[r²SCAN+rVV10] Cl2 O1 Si1 [P-1]: formation energy = -2.05 eV/atom